- Ge15C in P1, neutral vacant germanium site (Va_Ge) (site 11 of 15), periodic cell with 32 atoms: DFT-r2SCAN greatest distance moved by any host atom 1.867 Å
- SnSi5 in Cmc21, neutral tin interstitial (Sn_i), periodic cell with 36 atoms: DFT-r2SCAN greatest distance moved by any host atom 0.102 Å